First-principles data

- ZrO2 in the antipolar Pbca structure with a cation-site Ce doping level of 12.5%, unstressed, disorder represented by a single Zr28Ce4O64 quasirandom cell: HSE06 on r²SCAN+rVV10 geometries (remark: not checked against measurements) energy relative to the polar Pca21 phase 1.9 meV per formula unit
- NbBr3 adsorbed on Si-terminated NbSi2(10-12): r²SCAN+rVV10//rev-vdW-DF2 (remark: the same calculation in rev-vdW-DF2 missed its lab check; the surface itself rearranges) adsorption energy (negative if bound) -4.65 eV, formation energy (against Nb(s), HBr(g) and H2(g)) -5.43 eV
- a-In–Ga–Zn–O with cation ratio In:Ga:Zn = 1:1:2, Ga atom (bonded to 4 O; 3.81 Å from the defect) at interstitial H (charge +1; as a hydroxyl; nearest metals Zn at 2.5 Å, Zn at 2.6 Å, In at 2.7 Å, In at 2.8 Å and Ga at 2.9 Å): r2SCAN (remark: such values missed their lab check; a learned potential made the glass; includes a lasting rearrangement of the glass) quadrupole coupling C_Q of ⁷¹Ga 12.8 MHz, field-gradient asymmetry η 0.57
- amorphous InGaZnO4, Zn atom (neighbours O at 1.89, 1.95, 2.01 and 2.04 Å; nearest metal In at 2.99 Å; 3.77 Å from the defect) at interstitial H (charge +1; as a hydroxyl; nearest metals Ga at 2.3 Å, In at 2.6 Å, Ga at 2.6 Å, Zn at 2.7 Å and Ga at 2.9 Å): HSE06 ΔSCF on r²SCAN geometries (remark: not checked against measurements; a learned potential made the glass; without the cell's charged background, about 0.2 eV higher per unit of positive charge) core-level Zn 2p binding-energy shift (relative to its element's mean in the defect-free film) -0.22 eV
- aqueous [TiOF(H2O)4]⁺, distorted octahedral, singlet: ωB97M-V/SMD//B3LYP-D4 with no outer waters Wiberg bond order from Ti to F 0.71, Wiberg bond order from Ti to oxo 2.00, lowest Wiberg bond order from Ti to water 0.16, highest Wiberg bond order from Ti to water 0.36
- H interstitial in amorphous In-Ga-Zn-O (In:Ga:Zn = 2:1:2), N = 161 atoms, sample 5: r2SCAN (remark: a learned potential made the glass; not checked against measurements; the RPA puts such levels lower in energy) transition level below conduction band (+1/-1, between each charge's most stable site, counting only the hydride at -1) -1.19 eV
- gas-phase dissociative ionization e⁻ + CH2NH2 → CH2=NH + H⁺ + 2 e⁻, parent molecule: aminomethyl radical: B2GP-PLYP-D3(BJ)//ωB97X-D3(BJ) (remark: not checked against measurements) thermochemical threshold energy at 0 K 15.16 eV
- hafnium zirconium oxide HfZrO4 (Cmmm), Gd(Hf) defect: HSE06 distance from the Gd atom to its nearest neighbour, O (charge +1) 2.14 Å, displacement of the Gd atom from the lattice site (charge +1) 0.50 Å, distance from the Gd atom to its nearest neighbour, O (charge -1) 2.23 Å, displacement of the Gd atom from the lattice site (charge -1) 0.01 Å
- OH-terminated amorphous SiO2 (4.1 OH nm⁻²), reaction O-H* + Mo(C6H6)2 → O-Mo(C6H6)(C6H6·H)* at a full inhibitor layer of acetic acid (bound by AcOH + OH* → C2H3O2* + H2O; 3.4 per nm²), in-plane cell area 1.45 nm², pressure of the gas 10 Pa: transition-state theory on HSE06-D3(BJ)//r²SCAN+rVV10 (remark: not checked against measurements; a structure isn't fully relaxed; one patch of a glass that a learned potential made; the product can fall back, so it assumes a further step that takes 1 s; the slab has a lower form; with estimated vibrations) log10 of the net rate per site in s⁻¹, ignoring competing reactions (150 °C) -32.4, log10 of the net rate per site in s⁻¹, ignoring competing reactions (250 °C) -28.9, log10 of the net rate per site in s⁻¹, ignoring competing reactions (350 °C) -26.5
- monoclinic HfO2, Ag(i) defect, charge +3, atom: Hf with 7 O at 2.02 to 2.25 Å and 1 Ag at 2.63 Å, 2.6 Å from the defect: r2SCAN Bader charge of Hf (ground state) 2.59 e, change in the Bader charge of Hf (from the perfect crystal) -0.06 e
- SiH3I on the Si/Ti-terminated (0001) surface of Ti5Si3: detailed balance with unit sticking on optB88-vdW//rev-vdW-DF2 (remark: the same calculation in rev-vdW-DF2 missed its lab check on binding energies; the program warned about an electronic state; an adsorbate has partly split) log10 of the desorption rate constant in s⁻¹ (200 °C) -12.4, log10 of the desorption rate constant in s⁻¹ (300 °C) -7.3, log10 of the desorption rate constant in s⁻¹ (400 °C) -3.8
- CCHCCHC/Rh(111) adsorption system: optB88-vdW//rev-vdW-DF2 (remark: the same calculation in rev-vdW-DF2 missed its lab check) formation energy (against CH4(g) and H2(g)) 6.02 eV
- Ge (Fd-3m), hydrostatic tensile loading: r2SCAN shortest Ge-Ge distance (among the unstrained crystal's neighbours, at the highest stress) 2.85 Å, longest Ge-Ge distance (among the unstrained crystal's neighbours, at the highest stress) 2.85 Å
- Ga-Zn-O in the amorphous phase (Ga:Zn at. ratio 2:1), O atom (neighbours Ga at 1.90 Å (which has 4 O), Ga at 1.92 Å (4 O), Zn at 2.02 Å (4 O), Zn at 2.23 Å (5 O); 2.69 Å from the defect) at an O vacancy holding one H (charge +1; as H on metal; the missing O was bonded to 2 Ga and 1 Zn; nearest metals Ga at 1.8 Å, Zn at 2.2 Å, Ga at 2.8 Å, Ga at 3.1 Å and Ga at 3.3 Å): HSE06 on r²SCAN geometries (remark: such values missed their lab check; a learned potential made the glass) quadrupole coupling C_Q of ¹⁷O 2.53 MHz, field-gradient asymmetry η 0.50
- Al(CH3)3F* → Al(CH3)3* + F* on the Al-terminated Al3Ti(110) surface: r²SCAN+rVV10//rev-vdW-DF2 (remark: the same calculation in rev-vdW-DF2 missed its lab check) activation barrier from the adsorbed reactant 0.82 eV
- gaseous NbF5(PH3), name: pentafluoro(phosphine)niobium: B2GP-PLYP-D3(BJ)//ωB97X-D3(BJ) (remark: not checked against measurements; DFT may falsely share the charge between the ion's pieces) adiabatic ionization energy (the cation is in loosely held pieces) 9.72 eV
- detachment of acac from SiH2 in SiH2OC(CH3)(CHC(CH3)(O))* on Mo(110), with both fragments remaining adsorbed, acac: acetylacetonate: RPBE//rev-vdW-DF2 activation barrier from the adsorbed reactant 0.03 eV
- WF6 on tetragonal WSi2(112) with Si termination: RPBE//rev-vdW-DF2 (remark: the same calculation in rev-vdW-DF2 missed its lab check on binding energies) harmonic free energy of adsorption at 10 Pa (200 °C) 0.87 eV, harmonic free energy of adsorption at 10 Pa (300 °C) 1.10 eV, harmonic free energy of adsorption at 10 Pa (400 °C) 1.32 eV
- the reaction HCO* → CO* + H* on Si/Ti-terminated C54-TiSi2(131) (axes a < b < c): optB88-vdW//rev-vdW-DF2 (remark: the same calculation in rev-vdW-DF2 missed its lab check) activation barrier from the adsorbed reactant 0.69 eV
- Ir (Fm-3m), suspended (111)-oriented film, 0.44 nm in thickness,, 2-layer slab at 300 K, current in the [1-21] direction: RPBE on rescaled r²SCAN geometries (remark: not checked against measurements) ballistic conductance per width (Fermi level shifted by -0.2 eV) 12.4 G₀/nm, ballistic conductance per width (Fermi level shifted by -0.1 eV) 12.0 G₀/nm, ballistic conductance per width (Fermi level shifted by +0.1 eV) 12.2 G₀/nm, ballistic conductance per width (Fermi level shifted by +0.2 eV) 11.4 G₀/nm
- gas-phase reaction Ti(NH2)2(NMe2)2 → Ti(NH2)2(NMe2) + NMe2: a collision-limit estimate on r²SCAN-D4//PBE0-D3(BJ) (remark: not checked against measurements) log10 of an upper bound on the high-pressure rate constant in s⁻¹ (200 °C) -14.6, log10 of an upper bound on the high-pressure rate constant in s⁻¹ (300 °C) -8.6, log10 of an upper bound on the high-pressure rate constant in s⁻¹ (400 °C) -4.5
- CoSi (P213), Ta on Co's site: r²SCAN + defect scattering theory (remark: not checked against measurements; only the initial slope, as a whole at.% may add far less; may not be converged with the cell's size; it's magnetic in only some functionals) residual resistivity in the dilute limit 1170 μΩ cm per at.%
- clean TiN(100) surface, tetrakis(dimethylamido)hafnium adsorbed on a full inhibitor layer of bis(dimethylamino)dimethylsilane (bound by SiMe2(NMe2)2 → SiC4H12N* + C2H6N*; 1.1 per nm²), in-plane cell area 1.78 nm², pressure of the gas 10 Pa: transition-state theory on optB88-vdW//r²SCAN+rVV10 (remark: not checked against measurements; with estimated vibrations) log10 of the equilibrium fractional coverage by the intact molecule, ignoring reactions (250 °C) -6.5
- yttrium- and titanium-doped Pca2_1 ZrO2 with the two dopants on 6.25% and 3.12% of the cation sites respectively and 1.56% of the O sites vacant for charge compensation, stress-free, single Zr29Y2TiO63 special quasirandom structure, lowest-barrier path found without constraints for polarization reversal in 32 formula units: LDA (remark: not checked against measurements) switching barrier 13.0 meV per formula unit
- decomposition SiH2F* → SiH2* + F* over Si-terminated IrSi(011), indexed with b < a < c: rev-vdW-DF2 (remark: this method missed its lab check; the saddle has no imaginary mode on a rigid slab) activation barrier from the adsorbed reactant 0.32 eV
- aqueous cleavage of the Si-H bond of Si-H on the dimer of a nine-atom cage cut from Si(100) and capped with H (a cluster model of silicon) by water, pure water, 3 explicit water molecules added, via the associative pathway: ωB97M-V/C-PCM//B3LYP-D4 (remark: this method missed its lab check; the change with temperature is unreliable) log10 of the Eyring rate per bond in s⁻¹ (80 °C, in pure water) -10.7, log10 of the Eyring rate per bond in s⁻¹ (160 °C, in pure water) -8.0
- B1 ZrN, vacancy-mediated phosphorus diffusion on the nitrogen sublattice, path: the lowest for long-range travel: PBEsol (remark: not checked against measurements) lowest principal value of the saddle's elastic dipole less the ground state's orientation average (positive if it expands the crystal) -14.7 eV, middle principal value of the saddle's elastic dipole less the ground state's orientation average (positive if it expands the crystal) 2.5 eV, highest principal value of the saddle's elastic dipole less the ground state's orientation average (positive if it expands the crystal) 30.9 eV
- the gas-phase reaction CoCp(CO)(CNMe) → CoCp(CNMe) + CO, CNMe: methyl isocyanide: CCSD(T)//PBE0-D3(BJ) (remark: a large T1 diagnostic) bond dissociation enthalpy at 298 K 176.0 kJ/mol
- reaction Ru(chd)(CO)3* → Ru(chd)(CO)2* + CO* on Ru(10-15), chd: 1,3-cyclohexadiene: r²SCAN+rVV10//rev-vdW-DF2 (remark: this method puts whole depositions too far uphill) reaction energy (each species adsorbed separately) -1.83 eV
- magnesium palladium phosphide MgPd5P (P4/mmm), crystal structure from r2SCAN: r2SCAN ballistic conductance per area (across the (001) plane) 0.452 ×10¹⁵ S/m², ballistic conductance per area (across the (100) plane) 0.337 ×10¹⁵ S/m², ballistic conductance per area (across the (110) plane) 0.360 ×10¹⁵ S/m², ballistic conductance per area (across the (101) plane) 0.405 ×10¹⁵ S/m², ballistic conductance per area (across the (111) plane) 0.402 ×10¹⁵ S/m²
- indium arsenide InAs, Ta(In) defect, defect charge +2, carrier-phonon scattering not included: HSE06 (partly with r²SCAN force constants) + T-matrix and Boltzmann transport (remark: the same calculation in r2SCAN missed its lab check on dopants that give free carriers; the defect's scattering is probably a little low; the change in the bonds probably reaches beyond the atoms calculated; from a small supercell, whose images affect the defect strongly) lattice thermal conductivity at 300 K (1e17 defects/cm³) 27.2 W/(m K), lattice thermal conductivity at 300 K (1e18 defects/cm³) 26.8 W/(m K), lattice thermal conductivity at 300 K (1e19 defects/cm³) 23.9 W/(m K), lattice thermal conductivity at 300 K (1e20 defects/cm³) 14.0 W/(m K), lattice thermal conductivity at 300 K (1e21 defects/cm³) 5.78 W/(m K)
- a-Si3N4 slab terminated by NH2 (4.3 nm⁻²) and NH (4.3 nm⁻²), reaction N-H* + MoO2Cl2 → N-MoO2Cl* + HCl at a full inhibitor layer of butyltrihydroxysilane (bound by Si(nBu)(OH)3 + NH2* → SiC4H11O3* + NH3; 3.4 per nm²), in-plane cell area 1.16 nm², pressure of the gas 10 Pa: transition-state theory on ωB97M-V//r²SCAN+rVV10 (remark: not checked against measurements; an unconfirmed saddle; its edge-sharing tetrahedra may be unusually reactive; one patch of a glass that a learned potential made; other bonds change too; the separated products may be too high; the slab has a lower form; with estimated vibrations) log10 of the net rate per site in s⁻¹, ignoring competing reactions (250 °C) -16.1, log10 of the net rate per site in s⁻¹, ignoring competing reactions (400 °C) -12.7, log10 of the net rate per site in s⁻¹, ignoring competing reactions (550 °C) -10.5